First-principles data

alpha-Zr2N2S, -2.4% (11-20) biaxial strain by PET-OMat-S+D3(BJ) (machine-learned potential) (remark: without LO-TO splitting) => highest zone-center phonon 603 cm⁻¹
NbTa3O10 [Pmm2], +2% (100) biaxial strain by DFT-PBEsol => calculated band gap 1.73 eV
Sn4C3Ge [P-43m] by MACE-MPA-0 (machine-learned potential) => volume 19.2 Å³ per atom
Au2Ni2Mn2Ge7 [C2/m] by DFT-PBE => lattice constant a 13.64 Å, lattice constant b 3.866 Å, lattice constant c 8.605 Å, β of the conventional cell 108.8 °